First-principles data

Within LDA, SrRh2Sn2 (space group Fmmm) is found to have a density of states within about 0.4 eV of the Fermi level of 0.497 states/eV per atom.
Mg2HfZr7Zn2 (space group I4mm) (+1% [001] uniaxial strain) was studied in HSE06, where its density of states within about 0.4 eV of the Fermi level equals 0.610 states/eV per atom, its energy relative to the unstrained cell equals 0.355 meV/atom and its uniaxial stress, positive in tension equals 0.436 GPa.
La4Zn (space group I4/mmm) was studied in r2SCAN, where its density of states within about 0.4 eV of the Fermi level equals 1.311 states/eV per atom and its highest zone-centre vibration of the computed cell equals 131.3 cm⁻¹.
beta-Nb2N (space group P-31m) was studied in r²SCAN+rVV10, where its density of states within about 0.4 eV of the Fermi level equals 0.406 states/eV per atom.
Au3Sn2Pb (space group R32) was studied in LDA, where its density of states within about 0.4 eV of the Fermi level equals 0.350 states/eV per atom.
palladium monotelluride (space group Cmcm) was studied in optB88-vdW, where its density of states within about 0.4 eV of the Fermi level equals 0.579 states/eV per atom.
Within optB88-vdW, Mo2RuIr5Al4 (space group I4/mmm) (+1.6% uniaxial strain along [100]) is found to have a density of states within about 0.4 eV of the Fermi level of 0.324 states/eV per atom.
LaYCoNiSe6 (space group R3) was studied in HSE06, where its density of states within about 0.4 eV of the Fermi level equals 0.349 states/eV per atom, its highest zone-centre vibration of the computed cell equals 228.2 cm⁻¹ and its energy of mixing from La2CoNiSe6 and Y2CoNiSe6 in the R-3 structure equals 8.861 meV/atom.
Within PBEsol, Ca3Fe2PbO9 (space group P-3m1) is found to have a density of states within about 0.4 eV of the Fermi level of 0.256 states/eV per atom, a spin polarisation near the Fermi level of -64.45 %, a shear modulus (Hill average) of 52.80 GPa, a Young's modulus (Hill average) of 130.6 GPa, an elastic constant C11 of 191.6 GPa and an elastic constant C12 of 68.30 GPa.
Within r2SCAN, Sc3GaSi2 (space group Immm) is found to have a density of states within about 0.4 eV of the Fermi level of 0.493 states/eV per atom and a highest zone-centre vibration of the computed cell of 335.8 cm⁻¹.
Within AM05, B6C (space group R-3m) is found to have a density of states within about 0.4 eV of the Fermi level of 0.158 states/eV per atom.
Mn3PtP (space group P-4m2) was studied in rev-vdW-DF2, where its density of states within about 0.4 eV of the Fermi level equals 0.838 states/eV per atom and its largest spin moment on one atom equals 2.908 μB.
Mn4Rh4BiSb3 (space group P-43m) was studied in AM05, where its density of states within about 0.4 eV of the Fermi level equals 0.679 states/eV per atom, its spin polarisation near the Fermi level equals 8.80 % and its largest spin moment on one atom equals 3.630 μB.
Within r²SCAN+rVV10, Sn4SeS5 (space group Pm) is found to have a density of states within about 0.4 eV of the Fermi level of 0.314 states/eV per atom, a highest zone-centre vibration of the computed cell of 286.0 cm⁻¹ and an energy of mixing from Sn2Se3 and Sn2S3 in the R-3m structure of -0.804 meV/atom.
Within LDA, Hf3Nb5Ru4 (space group I4/mmm) (-1% [001] uniaxial strain) is found to have a density of states within about 0.4 eV of the Fermi level of 0.845 states/eV per atom.
Within LDA, LaAg2Au2 (space group Immm) is found to have a density of states within about 0.4 eV of the Fermi level of 0.422 states/eV per atom.
Within PBEsol, W3ZrTi2N6 (space group P4/mmm) (lattice fixed to that of Hf3ZrTi2N6) is found to have a density of states within about 0.4 eV of the Fermi level of 0.590 states/eV per atom.
V2MnRu3 (space group P4/mmm) was studied in HSE06 (remark: not the ground state), where its density of states within about 0.4 eV of the Fermi level equals 0.306 states/eV per atom, its spin polarisation near the Fermi level equals 58.46 % and its largest spin moment on one atom equals 4.313 μB.
Within HISS, orthorhombic nickel germanide (space group Pnma) is found to have a density of states within about 0.4 eV of the Fermi level of 0.196 states/eV per atom.
La4NiPt3Si4 (space group C2) (at a pressure of 0.5 GPa) was studied in HSE06, where its density of states within about 0.4 eV of the Fermi level equals 0.509 states/eV per atom.
TiNi2 (space group Cmcm) was studied in LDA (VWN), where its density of states within about 0.4 eV of the Fermi level equals 0.857 states/eV per atom.
Within PBEsol+SOC, CoTiNi2N (space group P4/mmm) (lattice fixed to that of CoPtNi2N) (remark: doubtful) is found to have a density of states within about 0.4 eV of the Fermi level of 1.232 states/eV per atom, a largest spin moment on one atom of 0.799 μB and a largest orbital moment on one atom, in size of 0.036 μB.
Within PBEsol, NiAu3Al8 (space group Pm-3m) (remark: doubtful) is found to have a density of states within about 0.4 eV of the Fermi level of 0.306 states/eV per atom.
Within PBEsol, SnGe (space group Pmna) is found to have a density of states within about 0.4 eV of the Fermi level of 0.129 states/eV per atom.